Computed values

DFT-r2SCAN gives cleavage through a sheet of Ti on Ru sites in the (0001) plane of Ru [P63/mmc] (3.95 Ti per nm² or 1 per 4 primitive cells of the plane, neutral cell, cut between atomic planes 2.13 Å apart) (remark: not checked against measurements) a change in the rigid work of separation per Ti atom (from the pure crystal's) of -0.20 eV, a peak traction (in rigid separation) of 37.8 GPa and a relative change in the peak traction (from the pure crystal's) of -4.6 %.